Calculated properties

- InGaZnO4 in the amorphous state, Ga atom (bonded to 4 O at 1.86 to 1.93 Å), sample 4, generated by quenching, no defect introduced: r2SCAN (remark: such values missed their lab check; a learned potential made the glass) NQCC C_Q for Ga-71 14.6 MHz, asymmetry parameter η of the electric field gradient tensor 0.67